Computed values

HSE06 gives Li2PuZr2Se6 in C2/m a theoretical band-gap energy of 0.00 eV. HSE06 predicts that KLi2(OH)3 in #11 has a theoretical band-gap energy of 6.62 eV.